Computed values

Task: estimate the LDA result for In4AlP3SbAs (Cm, #8) (remark: doubtful: it includes the strain energy of another functional's geometry).
Answer: energy of mixing from In4AlP3As2 and In4AlP3Sb2 in the Imm2 structure 2.964 meV/atom

Task: estimate the PET-OMat-S (machine-learned potential) result for Ta3VPd4 (I4mm).
Answer: transverse speed of sound in a polycrystal 1.922 km/s and elastic Debye temperature 255.6 K

Q: What does MACE-MPA-0 (machine-learned potential) give for a bromine dopant on an oxygen site (site 4 of 8) in SiO2 (C2/m, #12) (1 of 24 replaced)?
A: The substitution energy is 5.6 eV.

Task: estimate the MACE-MPA-0 (machine-learned potential) result for V3Cr3W2 (R-3m, #166).
Answer: volume 14 Å³ per atom

Q: What does LDA give for a bismuth dopant on an antimony site in HgSbP (P3m1, #156) (1 of 9 replaced)?
A: The density of states within about 0.4 eV of the Fermi level is 0.317 states/eV per atom.

Q: What does r2SCAN+SOC give for an arsenic dopant on a sulfur site (next to 3 Re) in TaRe3S4Te4 (R3m, #160) (1 of 16 replaced)?
A: The density of states within about 0.4 eV of the Fermi level is 0.415 states/eV per atom.

Q: What does HSE06 give for a nitrogen dopant on an oxygen site in Ni3Sb4O6F6 (I-43m, #217) (1 of 12 replaced) (remark: not the ground state)?
A: The lattice constant a is 8.101 Å, the mean distance from the doped site to its 3 nearest neighbours is 1.961 Å and the change in volume per atom is -1.027 %.

Q: What does HSEsol give for Au4In4Sn3Bi (Pm, #6)?
A: The density of states within about 0.4 eV of the Fermi level is 0.366 states/eV per atom and the energy of mixing from AuInBi and AuInSn in the R-3m structure is 2.213 meV/atom.

Q: What does PBEsol give for MgNd2Ni2 (P4/mbm, #127)?
A: The energy of formation is -0.2 eV per atom.

Task: estimate the HSE06 result for Ge2Si3 (C2/c, #15).
Answer: volume 21 Å³ per atom

Experiment gives InSbSe3 (α, orthorhombic) a band gap of 1.1 eV.
Task: estimate the GW (G0W0@PBEsol) result for InSbSe3 (Cmc21).
Answer: computed band gap 0.6 eV

Task: estimate the r2SCAN result for a neutral missing strontium atom in Sr2HfPtO6 (C2/m, #12) (30-site supercell) (remark: doubtful: the moment doesn't fit the electron count, so bands are partly filled on this k-mesh).
Answer: computed widest gap near the Fermi level 2.124 eV and computed gap between filled and empty levels 0.000 eV